Computed values

When AuAsSe (P21/c) is calculated with r2SCAN+rVV10, the electron effective mass m* is 0.20 m0. We ran r2SCAN shifted to the HSE06 gap on YNpGe₂O₈ (I4̄m2) and found that its n(E ⊥ c) at 589 nm is 2.09 and its n (E ∥ c, λ = 589 nm) is 2.14. We ran hybrid DFT (HSE06) on CaCu₂GaF₈ (C2/m) and found that its calculated lowest direct bandgap is 0.23 eV. When V₃Mo₅ (P4/mmm) is calculated with DFT (r2SCAN), the mean atomic volume is 15 Å³ per atom. When K₄NiBr₆ (R3̄c) is calculated with r2SCAN+U+rVV10, the Ni magnetic moment is 1.66 μB and the Br magnetic moment is 0.04 μB. We ran r2SCAN+rVV10 on BaSr₃Pd (Cmc2₁) and found that its density is 3.57 g cm⁻³. When HfTiV4 (F-43m) is calculated with DFT (r2SCAN), the real dielectric function ε1(633 nm) is -0.63 and the optical dielectric constant (imaginary part, 633 nm) is 34. When Ba₃La₂UP₆ (C2/m) is calculated with r2SCAN+rVV10, the mh at 7° to [100] is 1.2 m0, the valence-band hole effective mass at an angle of 7° to the reciprocal axis c* is 1.7 m0 and the hole effective mass along the b axis is 1.7 m0.